Calculated properties

PbSi5N8 (R-3m, #166), under biaxial strain of +4.5% in the (0001) plane, other dimensions fixed by GFN1-xTB (tight binding) → computed band gap 0.81 eV
Rb2FBr (P4/mbm), -1% uniaxial strain along [100] by DFT-PBE → volume 32.1 Å³/atom
SnSi4C5 (I-4m2, #119) by PET-MAD-S 1.6 (machine-learned potential) → lowest optical phonon at the zone centre (negative if imaginary) 141.4 cm⁻¹
spinel-type lithium nickel oxide by DFT-PBE → volume 8.6 Å³/atom
FeNi7 (Cmmm, #65) by EAM (force field) → shear modulus (Hill average) 78.33 GPa, Young's modulus (Hill average) 203.8 GPa
γ-copper(I) bromide, biaxially strained by -1% in the (111) plane by DFT-PBEsol → mean electron mass 0.11 m_e; vs experimental value: unstrained CuBr (cubic (Td), F-43m): electron mass = 0.25 m_e (single crystal)
MgCd3Te4 (P3m1, #156), +3% [11-20] uniaxial strain, lateral dimensions fixed by DFT-PBE → computed band gap 0.81 eV
ScAlN2 (R-3m) by DFT-PBE → energy of formation -1.48 eV/atom
zinc-blende SnGe by GFN1-xTB (tight binding) → volume 28.3 Å³/atom
W3MoO12 (P4), -1.2% biaxial strain in the (100) plane by DFT-PBEsol (remark: doubtful) → hole mass (harmonic mean over directions) 1.784 m_e
BaPbSn2O6 (P4/mmm, #123) by DFT-PBEsol → energy of formation -1.87 eV/atom
Ir3Al (Pm-3m), on the lattice of Ir3In by DFT-PBEsol → lowest optical phonon at the zone centre (negative if imaginary) 70.06 cm⁻¹
AlB2-type NbB2 (P6/mmm), +1.2% biaxial strain in the (0001) plane by DFT-PBEsol (remark: without LO-TO splitting) → top optical phonon 758 cm-1
K2TaNbO6 (P4/mmm) by DFT-PBE (remark: doubtful: it includes the strain energy of another functional's geometry) → energy of formation -2.57 eV/atom
In3GaO6 (R3, #146) by HSE06@PBE → computed band gap 2.97 eV
layered perovskite LiLaTiO4, biaxially strained by -2.25% in the (001) plane by DFT-PBE → strain normal to the (001) plane 3.594 %